Calculated properties

At the RPBE//rev-vdW-DF2 level, the reaction Ru(CH2CHCHCH2)(PhEt)* → Ru(cyclo[C(CHCH3)CHCHCHCHCH])(CH2CHCHCH2)* + H* on Ru(0001) (PhEt: ethylbenzene) (remark: a bond is so stretched that an adsorbate may be little more than its pieces; the barrier may be far too high, as the path may not begin at the reactant's lowest pose) shows an activation energy from the adsorbed reactant of 0.89 eV.
At the DFT (r2SCAN) level, interstitial O in Ta2C (P-3m1) (most stable site, O next to 4 Ta) shows a closest O-Ta contact of 1.93 Å and a distance from O to the nearest ideal Ta lattice site of 1.78 Å.
According to LAK on r2SCAN geometries, an In atom (with a share of the trapped electrons; neighbours O at 2.06, 2.11, 2.20 and 2.21 Å; nearest metal Zn at 3.06 Å; 2.06 Å from the defect) at an O vacancy (charge 0; the missing O was bonded to 3 In and 1 Zn; nearest metals In at 2.1 Å, Zn at 2.1 Å, In at 2.1 Å, In at 2.4 Å and In at 3.8 Å) in amorphous InZnO_x (In/Zn = 5/1) (remark: such values missed their lab check, which had only other elements; a learned potential made the glass; it may ionize in a larger cell) has a ¹¹⁵In NQCC (C_Q) of 155 MHz and an EFG asymmetry parameter η of 0.73.
At the HSE06 on r2SCAN+rVV10 geometries level, antipolar orthorhombic (Pbca) Hf$_{0.5}$Zr$_{0.5}$O$_{2}$ doped with 6.25 cat.% Sr, charge-compensated by oxygen vacancies on 3.12% of the O sites (on a (001) polar-phase template at +2% epitaxial strain, in its own energetically favored orientation, one Hf$_{15}$Zr$_{15}$Sr$_{2}$O$_{62}$ quasirandom configuration) (remark: not checked against measurements) shows a computed electronic band gap (counting any defect levels) of 5.49 eV.
At the HSE06//r2SCAN+rVV10 level, the hydroxylated (111) surface of bixbyite Y$_{2}$O$_{3}$ with 3.1 bridging OH groups per nm², following adsorption of 4.1 HCl per nm² (1.94 nm² slab cell) (remark: a rebuilt layer, which a real surface needn't reach) shows a shift of the vacuum level from the unmodified surface, relative to the potential deep in the slab of 1.03 eV.
According to DFT (r2SCAN), an added Ti atom in a-AlN (charge state +4, averaged over the lowest-energy site in each cell) (remark: this method missed its lab check; a learned potential made the glass) has a nearest-neighbour distance from Ti of 1.83 Å.
According to DFT (PBEsol), Zn migration by the interstitial mechanism in wurtzite BeO (P63mc) (path: the lowest for long-range travel within one plane, charge +2) (remark: not checked against measurements) has an E$_{mig}$ of 1.04 eV, a migration volume ΔV$_{m}$ = ∂E$_{m}$/∂P of 0.9 Å³, a slope of migration energy vs. tensile biaxial strain in the (001) plane of 10 meV/%, a lowest (signed) strain coefficient of the migration energy among orientations, under uniaxial tension along [100] of -1 meV/% and a maximum strain derivative of the migration barrier over orientations, uniaxial stress along [100] (tensile strain positive) of 12 meV/%.
At the LAK on r2SCAN geometries level, an O atom (bonded to 4 Zn; 2.98 Å from the defect) at an O vacancy with one H 3.8 Å away (charge -1; as H on metal; the missing O was bonded to 1 In, 1 Ga and 2 Zn; the metals nearest to the vacant site are Zn at 1.6 Å, In at 1.6 Å, Zn at 2.1 Å, Zn at 2.4 Å and Ga at 2.9 Å) in In-Ga-Zn oxide (amorphous, 1:1:4 metal atomic ratio) (remark: such values missed their lab check; a learned potential made the glass; it may ionize in a larger cell; metals trap two of the electrons, and in HSE06 such forms are almost never as stable as charge +1) shows an oxygen-17 quadrupolar coupling C_Q of -2.38 MHz.
At the DFT (PBEsol) level, randomly placed Cu atoms on Ti sites in cubic TiN (Fm$\bar{3}$m, No. 225) (12.0 defects per 100 lattice sites, i.e. 24% of the Ti sublattice) shows a typical nearest-neighbour Cu–Cu separation of 2.69 Å, a typical shortest Cu–Ti distance for each Cu atom of 2.71 Å, a typical shortest Cu–N distance for each Cu atom of 1.98 Å, a typical nearest-neighbour Ti–Ti separation of 2.93 Å, a typical shortest Ti–N distance for each Ti atom of 2.02 Å and a typical nearest-neighbour N–N separation of 2.83 Å.
According to HSE06 on r2SCAN geometries, an In atom (bonded to 6 O; 3.39 Å from the defect) at an O vacancy (charge +2; the missing O was bonded to 3 In; nearest metals In at 2.3 Å, In at 2.6 Å, Ga at 2.9 Å, In at 3.3 Å and Ga at 3.4 Å) in amorphous In-Ga oxide (In:Ga = 2:1) (remark: such values missed their lab check, which had only other elements; a learned potential made the glass) has a ¹¹⁵In NQCC (C_Q) of -359 MHz.
According to transition-state theory on rev-vdW-DF2, a single Zr atom adsorbed on clean RuAl(110) (remark: the same calculation in r2SCAN+rVV10 missed its lab check on barriers) has a k$_{hop}$ per path along the easiest direction (T = 25 °C) of 8.2e-08 s⁻¹, a k$_{hop}$ per path along the easiest direction (T = 100 °C) of 0.00086 s⁻¹, a k$_{hop}$ per path along the easiest direction (T = 250 °C) of 33 s⁻¹ and a k$_{hop}$ per path along the easiest direction (T = 400 °C) of 12000 s⁻¹.
At the PBEsol on HSE06 geometries level, a Co-on-Ti substitution in antiferrodistortive TiSrO$_{3}$ (charge +1, spin 1, about C1 symmetry, nucleus: Sr with 12 O at 2.66 to 2.87 Å, 3.33 Å from the atom with the most spin, mean of 3 alike) (remark: a lower, rearranged state exists; some of the distortion may be the host's own; the isotropic part lacks core polarization) shows a strontium-87 Fermi-contact hyperfine coupling of -0.99 MHz and a dipolar hyperfine coupling constant T of ⁸⁷Sr (A∥ = a$_{iso}$ + 2T) of -0.31 MHz.
According to PBE0-D3(BJ)//ωB97X-D3(BJ), gaseous MoCl4(thf)2 (name: tetrachlorobis(tetrahydrofuran)molybdenum) (remark: the singlet is spin-contaminated, so the true gap is probably about twice this) has a ΔE$_{elec}$(singlet − triplet) of 0.30 eV.
According to RPBE, Zn diffusion along the Rh(111)/Al-terminated α-Al$_{2}$O$_{3}$(0001) coincidence interface (commensurate 3:1 interface supercell, rotated 30°, Al$_{2}$O$_{3}$ strained -2.2%/-2.2%) (remark: the same calculation in r2SCAN missed its lab check; an idealized interface; the cell's two interfaces act on each other across the thin layer) has a Q ∥ [$\bar{1}$01] (incl. any defect formation) of 1.82 eV, a Q ∥ [1$\bar{2}$1] (incl. any defect formation) of 1.82 eV, an activation energy in the easiest direction minus the bulk value of -1.42 eV and an activation energy in the easiest direction minus the bulk value, plus the segregation energy of -1.67 eV.
According to DFT (r2SCAN), an In atom (with a share of the trapped electrons; neighbours O at 2.07, 2.10, 2.11 and 2.21 Å; nearest metal Ga at 2.61 Å; 4.79 Å from the defect) at interstitial H (charge -1; as a hydroxyl; nearest metals Ga at 2.5 Å, Ga at 2.6 Å, In at 2.8 Å, Ga at 2.8 Å and Ga at 3.6 Å) in amorphous In-Ga-Zn oxide (In:Ga:Zn = 1:4:1) (remark: not checked against measurements; a learned potential made the glass; metals trap two of the electrons, and in HSE06 such forms are almost never as stable as charge +1; without the cell's charged background, about 0.2 eV higher per unit of positive charge; with the core hole its sign may differ) has an In 1s BE shift (initial state only) vs. mean In BE of the defect-free film of 0.25 eV and an In 1s binding energy shift in the initial-state approximation, relative to the same atom without the defect of -0.42 eV.
According to DFT (r2SCAN), a Ga atom (bonded to 4 O; to 5 O without the defect; 3.48 Å from the defect) at an O vacancy (charge +2; the missing O was bonded to 1 In and 2 Ga; nearest metals Ga at 2.1 Å, Ga at 2.3 Å, In at 2.4 Å, Ga at 3.1 Å and Ga at 3.2 Å) in amorphous In-Ga oxide (In:Ga = 1:5) (remark: such values missed their lab check; a learned potential made the glass; includes a lasting rearrangement of the glass) has a ⁷¹Ga quadrupolar coupling constant C_Q of 33.7 MHz and an EFG asymmetry parameter η of 0.29.